When RbKNaTiOF₅ (Imm2) is calculated with DFT-PBEsol, the static dielectric constant κ is 9.9.

When BaSr₂ZnSi₂O₈ (P3̄m1) (under biaxial strain of -2.25% in the (112̄0) plane) is calculated with DFT-PBEsol, the static dielectric constant κ is 23.2.

We ran DFT-PBEsol on Mg₂Sb₃As (C2) (remark: doubtful) and found that its static dielectric constant κ is 22.7.

When TiNiSi (F-43m) is calculated with DFT-PBEsol (remark: doubtful), the static dielectric constant κ is 27.6.